Computed values

r2SCAN on r2SCAN+rVV10 geometries run on slab model of the tetragonal Hf0.5Zr0.5O2 (101) surface (P42/nmc, free-standing, 6 cation layers), indexed on a 3.6 × 3.6 × 5.2 Å cell, Hf and Zr in alternate planes, with 2 H2O taken up on each face, doped with 1 Ti for Hf per 45 Å² cell, dopants in the outermost cation layer at the face with the higher vacuum level before doping (remark: not checked against measurements) finished: E_sol vs. TiO2 (rutile, consumed) and HfO2 (monoclinic, released) = -0.036 eV per Ti
one-shot HSE06 on r2SCAN+rVV10 orbitals and geometries run on freestanding (111)-oriented ZrO2 thin film 6 cation layers thick, cut from the ferroelectric orthorhombic Pca2_1 phase, polar axis c, with 1 × (OH⁻ added on the positive face and H⁺ added on the negative face), doped with 1 Ti for Zr per 46 Å² cell, dopants in the outermost cation layer at the polarization's negative face (remark: not checked against measurements) finished: E_sol vs. TiO2 (rutile, consumed) and ZrO2 (monoclinic, released) = 0.250 eV per Ti